Computed values

According to r2SCAN, UCoGe (P63/mmc) has an interband ε2 (3 eV) of 16 and an interband ε2 (5 eV) of 9.6.
According to r2SCAN, Y3Ag2Al4 (C2/m) has an interband ε2 (0.5 eV) of 36, an interband ε2 (0.75 eV) of 30, an interband ε2 (1 eV) of 49, an interband ε2 (1.25 eV) of 34, an interband ε2 (1.5 eV) of 23 and an interband ε2 (2 eV) of 14.
At the r2SCAN level, ScMo13P9 (P-6m2) shows an interband ε2 (3 eV) of 17 and an interband ε2 (5 eV) of 12.
At the r2SCAN level, Y3S4 (Cmmm) shows an interband ε2 (0.5 eV) of 0.45, an interband ε2 (0.75 eV) of 0.21, an interband ε2 (1 eV) of 0.13, an interband ε2 (1.25 eV) of 0.10, an interband ε2 (1.5 eV) of 0.11 and an interband ε2 (2 eV) of 0.59.
According to r2SCAN, NiRu3P2 (Pmc2_1) has an interband ε2 (0.5 eV) of 93, an interband ε2 (0.75 eV) of 49, an interband ε2 (1 eV) of 42, an interband ε2 (1.25 eV) of 30, an interband ε2 (1.5 eV) of 26 and an interband ε2 (2 eV) of 24.
According to r2SCAN, CaCu4As2 (R-3m) has an interband ε2 (0.5 eV) of 14, an interband ε2 (0.75 eV) of 4.5, an interband ε2 (1 eV) of 2.5, an interband ε2 (1.25 eV) of 3.7, an interband ε2 (1.5 eV) of 12 and an interband ε2 (2 eV) of 21.
At the r2SCAN level, PtGaAl4 (I4_1/amd) shows an interband ε2 (3 eV) of 29 and an interband ε2 (5 eV) of 6.5.
At the r2SCAN+rVV10 level, CaZnBi (C2/m) shows an interband ε2 (0.5 eV) of 1.6, an interband ε2 (0.75 eV) of 3.2, an interband ε2 (1 eV) of 4.2, an interband ε2 (1.25 eV) of 8.5, an interband ε2 (1.5 eV) of 13 and an interband ε2 (2 eV) of 18.
According to r2SCAN, CaNi2Ge2 (I4/mmm) has an interband ε2 (0.5 eV) of 50, an interband ε2 (0.75 eV) of 29, an interband ε2 (1 eV) of 16, an interband ε2 (1.25 eV) of 11, an interband ε2 (1.5 eV) of 10 and an interband ε2 (2 eV) of 8.0.
At the r2SCAN level, La6ZnSi2 (Immm) shows an interband ε2 (3 eV) of 10 and an interband ε2 (5 eV) of 5.6.
At the r2SCAN level, La3Mg7Sn4 (C2/m) shows an interband ε2 (3 eV) of 16 and an interband ε2 (5 eV) of 6.6.
At the r2SCAN level, La2RhZn (P21/m) shows an interband ε2 (3 eV) of 14 and an interband ε2 (5 eV) of 6.5.
According to r2SCAN, Y2BiO2 (I4/mmm) has an interband ε2 (3 eV) of 1.5 and an interband ε2 (5 eV) of 8.3.
At the r2SCAN level, Mg8RuCu2 (Immm) shows an interband ε2 (3 eV) of 9.6 and an interband ε2 (5 eV) of 3.3.
At the r2SCAN level, SrSn4 (Cmcm) shows an interband ε2 (3 eV) of 9.8 and an interband ε2 (5 eV) of 4.4.
According to r2SCAN, Ca3AuGa3Sn2 (P-62m) has an interband ε2 (0.5 eV) of 8.1, an interband ε2 (0.75 eV) of 12, an interband ε2 (1 eV) of 33, an interband ε2 (1.25 eV) of 58, an interband ε2 (1.5 eV) of 33 and an interband ε2 (2 eV) of 34.